VMoMnFeAl (space group R3m, rhombohedral)
functional: r2SCAN + spin-orbit coupling
Mo orbital moment for magnetization along the c axis: -0.002 μ_B
Mn orbital moment for magnetization along the c axis: 0.012 μ_B
Fe orbital moment for magnetization along the c axis: 0.062 μ_B
local orbital moment on Mo for spin quantisation along the a axis: 0.006 μ_B

Rb2Li2SiO4 (space group P-1, triclinic), Li on the Rb site, 2i Wyckoff site with reduced coordinates (0.29, 0.73, 0.02)
functional: r2SCAN with HSE06 band edges
(0/1-) thermodynamic transition level below the conduction band edge: 0.11 eV

ZnBeTe2 (space group Pmn21), Mn on Zn's site, in the growth that favours it most
functional: r2SCAN+rVV10 with HSE06 band edges
formation energy in the 0 charge state with the Fermi level at the valence band maximum: 0.22 eV

Ba5Bi3 (space group P63/mcm, hexagonal)
functional: r2SCAN+rVV10
atomic volume: 44 Å³ per atom

TlFeSe2 (space group C2/m, monoclinic)
functional: r²SCAN
spin-wave velocity along the slowest direction: 7.3 km/s

SrAg3Ni4O12 (space group Im-3)
functional: r²SCAN
Dsw: 936 meV Å²
exchange stiffness A: 5.5 pJ/m

Ag2FeF5 (space group Immm, orthorhombic)
functional: r2SCAN + spin-orbit coupling
Fe orbital magnetic moment (spin quantization axis along [0.04 1 0]): 0.014 μ_B
Fe orbital moment for magnetization along the c axis: 0.013 μ_B

BaRuIrSi2 (space group I-4m2, tetragonal)
functional: r²SCAN
principal component of the electric field gradient at the ruthenium site: 4.75 ×10²¹ V/m²

Fe2(HPO3)3 (space group P63/m, hexagonal), evaluated at temperature T = 600 K
functional: r2SCAN+U
median mean free path of heat-carrying phonons: 13 nm
κ-weighted median phonon relaxation time: 4.8 ps

Fe3Ni (space group P4/mmm)
functional: r2SCAN + spin-orbit coupling
magnetocrystalline anisotropy K: -0.46 MJ/m³
anisotropy energy E_ani: -0.033 meV per magnetic atom

C20H10Cl2N2O2 (space group P-1)
functional: r2SCAN+rVV10 shifted to the HSE06 gap
589 nm absorption coefficient due to k-conserving transitions: 6.6 per μm

Sr2Al (space group I4/mmm)
functional: r²SCAN
magnetization M: 0.0 μB/atom

Sc2MnAlC (space group P4/mmm, tetragonal)
functional: r2SCAN + spin-orbit coupling
Mn orbital moment for magnetization along the c axis: 0.009 μ_B
local orbital moment on Mn for spin quantisation along the a axis: 0.002 μ_B

orthorhombic Pt2Ge3 (100)/hexagonal Be (0001) stack
functional: r2SCAN+rVV10
remark: the work of separation and contact potential missed their lab checks
ideal work of separation (W_sep): 2.47 J m⁻²
contact potential difference: -0.84 eV

monolayer BiOI on Bi(0001)
functional: r2SCAN+rVV10 with HSE06 band edges
remark: this method failed a lab check: a barrier's change between two contacts, against spectra
φBn: -0.425 eV

Hg0.5Mg0.5S/GaP0.625Sb0.375 on GaAs(110)
functional: HSE06 + spin-orbit coupling
calculated band gap of GaP0.625Sb0.375: 1.362 eV

Ba2Mg(BO3)2 (space group R-3m, rhombohedral), conduction electrons
functional: HSE06 + spin-orbit coupling
maximum PF/τ at 300 K: 14 ×10¹⁰ W/(m K² s)
maximum PF/τ at 600 K: 33 ×10¹⁰ W/(m K² s)
maximum PF/τ at 900 K: 62 ×10¹⁰ W/(m K² s)

BaZrN2 (space group P4/nmm)
functional: r2SCAN + spin-orbit coupling
undoped conductivity σ divided by scattering time τ at 600 K: 9.8e-06 ×10¹⁸ per Ω m s

BaPtAuSb2 (space group P21/m, monoclinic), 197Au Mössbauer spectroscopy
functional: r2SCAN+rVV10
ΔEQ(Au): -0.75 mm/s
principal component of the electric field gradient at the gold site: -7.11 ×10²¹ V/m²
EFG asymmetry parameter η at the Au site: 0.04

monolayer BiClTe stacked on monolayer GaSe
functional: r2SCAN+rVV10 with HSE06 band edges
CBO (BiClTe − GaSe): -1.177 eV

Ni3Ir2Ga3 (space group Cmmm, orthorhombic)
functional: r²SCAN
principal component of the electric field gradient at the iridium site: -13.6 ×10²¹ V/m²
EFG asymmetry parameter η at the Ir site: 0.24
absolute value of the nuclear quadrupole coupling constant of iridium: 268 MHz
maximum iridium nuclear quadrupole resonance (NQR) frequency: 135 MHz

Ag2BeSnSe4 (space group I-4), Nd on Ag's site, site 2c at 0 0.5 0.25
functional: HSE06
remark: further charges may be stable; 4f levels left out
(2+/0) thermodynamic transition level above the valence band edge: 1.19 eV
(2+/0) thermodynamic transition level below the conduction band edge: 0.24 eV

Ag3GeF7 (space group Cm, monoclinic)
functional: r²SCAN
single-axis rms displacement u_rms (Ag, 0 K): 0.053 Å
single-axis rms displacement u_rms (Ge, 0 K): 0.042 Å
single-axis rms displacement u_rms (F, 0 K): 0.074 Å

RhSnS (space group P21/c, monoclinic), S vacancy
functional: HSE06
remark: further charges may be stable
(0/2-) thermodynamic transition level above the valence band edge: 0.36 eV
(0/2-) thermodynamic transition level below the conduction band edge: 0.19 eV